Simulation summary

MoPt2Si3 (space group Pmc2_1), +3% uniaxial strain parallel to [100]
functional: PET-OMat-S (machine-learned potential)
energy relative to the unstrained structure: 7.673 meV/atom
uniaxial stress (tension positive): 5.622 GPa

Ge2Si (space group P3m1)
functional: DFT-PBE
cell volume per atom: 23 Å³/atom

BaO6SnZr2 (space group Pmm2)
functional: r2SCAN+SOC
theoretical minimum vertical band gap: 3.299 eV

S4SnTi (space group C2/m)
functional: rev-vdW-DF2
cell volume per atom: 21 Å³/atom

Pb2Ru2Th (space group I4/mmm)
functional: DFT-r2SCAN
electronic DOS in a window of about ±0.2 eV centered on the Fermi energy: 0.495 states/eV per atom

S2Zr, two-dimensional (2D) nanosheet
functional: PET-OMAD-S (machine-learned potential)
lowest zone-centre optic mode frequency (negative when imaginary): 149.2 1/cm

beta-quartz O2Si
functional: DFT-PBEsol
theoretical energy gap: 5.5 eV
experiment: O2Si (amorphous, fused silica): band gap 8.9 eV

ordered Sn0.75Si0.25O2 (space group P2/m)
functional: DFT-PBEsol
cell volume per atom: 11 Å³/atom